Computed values

rhombohedral BaRhZnIn [R3m]
functional: r²SCAN
Vzz(Zn): 8.50 ×10²¹ V/m²
η of the EFG at Zn: 0.00
absolute value of eQV_zz/h at the zinc nucleus: 25.1 MHz
highest-frequency Zn NQR line: 7.52 MHz
Vzz(In): 0.53 ×10²¹ V/m²
η of the EFG at In: 0.00